compound, case, functional, remark, result
Hf in place of Zr at the 180° domain wall on (100) in polar orthorhombic (Pca21) ZrO2, "with the tetragonal pattern reversed and the polar layers in register, charge 0, defect at (0, 0, 0) of the non-polar parent's cell, one defect per 51 Å² of wall, wall moving with oxygen crossing the cation plane", PBEsol on r2SCAN+rVV10 geometries, not checked against measurements, "Eb (wall step through the defect, easier direction) 0.100 eV; energy barrier for the DW to step through the point defect, hard direction of motion 0.117 eV; largest overall uphill energy for the domain wall to get past the defect, easier of the two directions 0.127 eV; overall energy barrier for the domain wall to pass the defect, harder direction 0.130 eV; Eb of the pristine domain wall (same wall area) 0.086 eV"
CH3CH(ads) → CH3(ads) + CH(ads) on Mo(110), -, optB88-vdW//rev-vdW-DF2, the same calculation in rev-vdW-DF2 missed its lab check, activation barrier relative to the adsorbed reactant 0.96 eV